| Crystal | Symmetry | Theory | Remark | MgIn2Sb–MgIn2As mixing energy (Cm endmembers as reference) [meV/atom] |
|---|---|---|---|---|
| ordered MgIn2Sb0.5As0.5 | #9 | PET-OMat-S (machine-learned potential) | doubtful: the cell and its end members may not have kept one structure | -2.771 |